First-principles data

Ir replacing Si in ringwoodite (Mg$_{2}$SiO$_{4}$) (1 in every 4 substituted) was studied in HSE06 (remark: doubtful: it includes the strain energy of another functional's geometry), where its substitution energy equals 9.79 eV.